Calculations on the solute Pd on the (110) surface of Mo (space group Im-3m) (unreconstructed, with the step along [1-11], on the vicinal (5 4 -1) surface with terraces 11.5 Å wide, one Pd per 8.1 Å of step, with Pd in place of a step-edge Mo atom) with DFT-PBEsol yield a height h above the ideal (unrelaxed) step edge of -0.12 Å, a lateral position relative to the bulk-terminated step edge (lower-terrace side positive) of -0.08 Å and a minimum Pd-Mo distance of 2.61 Å.
Calculations on atomic bromine adsorbed on the (0001) surface of elemental ruthenium (space group P6_3/mmc, hexagonal) (Br adsorbed in an fcc hollow at the close-packed B-type step ({111}-like microfacet) and coordinated to 2 edge and 1 terrace Ru, one adsorbate per 8.1 Å of step, unreconstructed stepped (01-19) surface, alternating A- and B-type steps, average terrace width 10.5 Å) with DFT-PBEsol yield a height h above the ideal (unrelaxed) step edge of 1.93 Å, a lateral position relative to the bulk-terminated step edge (lower-terrace side positive) of -0.72 Å and a minimum Br-Ru distance of 2.55 Å.
Calculations on adsorbed atomic H on the (111) surface of Rh (space group Fm-3m) (unreconstructed, with the B step (close-packed, with a triangular microfacet), on the vicinal (332) surface with terraces 12.3 Å wide, one H per 8.0 Å of step, with H at the step, bonded to 1 Rh of the terrace, 2 Rh of the step's foot and 1 Rh of the step's edge) with DFT-PBEsol yield a height h above the ideal (unrelaxed) step edge of -1.03 Å, a lateral position relative to the bulk-terminated step edge (lower-terrace side positive) of 1.63 Å and a minimum H-Rh distance of 1.88 Å.